DFT results

[r2SCAN+rVV10] Ba6P3Cl2 in C2/m: effective hole mass parallel to a = 2.9 m0, hole effective mass along b = 3.3 m0
[r2SCAN+U] Cu3TiO4 (copper titanium oxide) in C2/m: hole effective mass along b = 2.1 m0, hole effective mass at 5 degrees from the crystallographic a direction = 9.0 m0, hole mass 5° off the ab-plane normal = 22 m0
[r2SCAN] RbCl2F8 in C2/m: effective hole mass parallel to a = 4.2 m0, hole effective mass along b = 23 m0
[r2SCAN+rVV10] NpK2I2Cl4 in C2/m: hole mass 19° off the ab-plane normal = 3.0 m0, hole effective mass along b = 8.7 m0, hole effective mass at 19 degrees from the crystallographic a direction = 31 m0
[r2SCAN+rVV10] La7TcCl12 (lanthanum technetium chloride) in R-3: mh (∥ ab) = 11 m0, c-axis hole mass mh,c = 0.55 m0
[r2SCAN+rVV10] PuBr2Cl3 in Cm: hole mass 10° off the ab-plane normal = 10 m0, hole effective mass along b = 19 m0, hole effective mass at 10 degrees from the crystallographic a direction = 30 m0
[r2SCAN+U] Mn3SiS2F6 in C2: out-of-plane hole effective mass (⊥ ab) = 1.3 m0, effective hole mass parallel to a = 3.8 m0, hole effective mass along b = 13 m0
[r2SCAN] Na3GdF7 (sodium gadolinium fluoride) in P1: hole mass 2° off the ab-plane normal = 2.1 m0, hole eff. mass (8° from [110]) = 15 m0, hole eff. mass (8° from [1−10]) = 22 m0
[r2SCAN+U] Y2CoFeO6 (yttrium cobalt iron oxide) in C2/m: hole effective mass along b = 0.64 m0, effective hole mass along a direction tilted 4° from the c axis = 0.74 m0, hole effective mass at 4 degrees from the direction perpendicular to the bc plane = 16 m0
[r2SCAN+U] SrFeC2O6 in P-1: mh* (25° from b*) = 44 m0
[r2SCAN+rVV10] NbI3 (niobium triiodide) in C2/c: c-axis hole mass mh,c = 0.32 m0, hole effective mass along b = 3.0 m0, effective hole mass parallel to a = 11 m0
[r2SCAN+U] AcNiIrO6 (actinium nickel iridium oxide) in P312: mh (∥ ab) = 13 m0, c-axis hole mass mh,c = 4.3 m0